Computed values

[r2SCAN+rVV10] O/Ru(0001) with 7.9 O atoms nm⁻² adsorbed on the originally clean surface, 0.76 nm² surface cell (remark: from a provisional projection): mean ICOHP of the intact back bonds to Ru before the modification (surface Ru bonded to 1 O of the added atoms) = -1.57 eV, mean ICOHP of the intact back bonds to Ru after the modification (surface Ru bonded to 1 O of the added atoms) = -1.42 eV